Computed values

| compound | symmetry | case | method | remark | result |
|---|---|---|---|---|---|
| the gas-phase reaction Al(CH3CH(CH3)O)(CH3)2 + Si(NH2)4 → Al(CH3)2(NH2) + Si(NH2)3(OCH(CH3)2) | - | second reactant: a molecular model of an amino group; surface modeled: silicon nitride | ωB97X-D3(BJ) | - | Al–O interatomic distance for the bond that reacts in the first reactant 1.70 Å; BO_Mayer(Al–O) of the reacting bond in reactant 1 1.14; q(Al) (Hirshfeld, reactant 1) 0.61 e; second reactant's reacting Si–N bond length 1.72 Å; Mayer bond order (MBO) of the reactive Si–N bond in the second reactant 1.18; q_Hirshfeld(Si) in reactant 2 0.46 e |
| cubic TiN | Fm-3m, #225 | freestanding [100]-oriented nanowire, 0.48 nm in diameter,, modeled as a periodic Ti4N4 cell of 8 atoms | RPBE on rescaled r²SCAN geometries | this method missed its lab check on elements' work functions | work function 2.61 eV |
| coherent epitaxial Au layer on clean ZrN(100) | - | - | r²SCAN+rVV10 | this method missed its lab check on wetting | differential formation energy per atom of monolayer 1, unstrained bulk metal reference (wetting if negative) 0.35 eV; differential formation energy per atom of monolayer 2 (reference: unstrained bulk metal) 0.34 eV; differential formation energy per atom of monolayer 3 (reference: unstrained bulk metal) -0.03 eV; first-monolayer wetting energy per unit area relative to the bulk metal (negative = wetting) 0.53 J/m2; first-layer binding energy per atom with respect to isolated gas-phase atoms (positive if bound) 3.47 eV |
| Σ53 (6-41)[11-2] symmetric tilt grain boundary in fcc Cu | - | - | PBEsol + Landauer transport | the same calculation in r2SCAN missed its lab check; may depend on the cell's size | resistance-area product 0.0959 fΩ m²; average electron reflection coefficient 10.0 %; Landauer conductance per unit area 1.045 ×10¹⁵ S/m² |
| gaseous SiO | - | name: silicon monoxide | ωB97M-V//ωB97X-D3(BJ) | - | multiplicity of the electronic ground state 1 |
| sphalerite-type Al0.75Sc0.25N with Hf occupying 18.8% of the cation sublattice and compensating vacancies occupying 6.25% of it | - | zero stress, one Al24Sc12Hf9N48 special quasirandom structure (SQS) | r2SCAN meta-GGA | not checked against measurements | total energy relative to the wurtzite structure 146.7 meV per formula unit |
| bixbyite In2O3 | Ia-3 | C on O's site next to interstitial H, charge -1, C1 symmetry, local vibrational mode: the 2nd highest of 4, a bend or wag of H across its bond to C | r2SCAN meta-GGA | - | proportion of the vibrational mode's kinetic energy localised on the hydrogen of the defect 0.97; displacement angle θ relative to ⟨110⟩ (defect H) 22 degrees |
| an intermediate of the gas-phase ligand exchange Ga(CH3)3 + AlCl3 → Ga(CH3)2Cl + Al(CH3)Cl2 | - | singlet, with both the old and the new bonds | PBE0-D3(BJ)//ωB97X-D3(BJ) | not checked against measurements | enthalpy relative to the separated reactants at 298 K -105.3 kJ mol⁻¹ |